Computed values

At the PBEsol+D3 level, Cs2SrPbCl6 [P4/mmm, #123] shows a CBM effective mass of 0.30 mₑ.
According to PBE+U, NaLaHf2O6 [P4/mmm, #123] (remark: doubtful) has a CBM effective mass of 1.29 mₑ.
According to LAK, MgZn2Te3 [Imm2, #44] has a CBM effective mass of 0.16 mₑ.
According to DFT (PBE), Sr2BiNbO6 [I4/m, #87] has a CBM effective mass of 0.55 mₑ.
At the DFT-LDA level, Bi3AlO6 [R3, #146] shows a CBM effective mass of 1.53 mₑ.
At the rVV10 level, MnBr2 [C2/m, #12] ((001) biaxial strain, ε_∥ = +1.6%, ε_⊥ = 0) (remark: doubtful) shows a CBM effective mass of 2.07 mₑ.
According to PBEsol+D3(BJ), Al3As2Sb [P3m1, #156] (under biaxial strain of +0.5% in the (10-10) plane) has a CBM effective mass of 0.09 mₑ.
According to DFT (PBE), Na4AgCl5 [Immm, #71] (uniaxial [010] strain of -1.5%) has a CBM effective mass of 0.45 mₑ.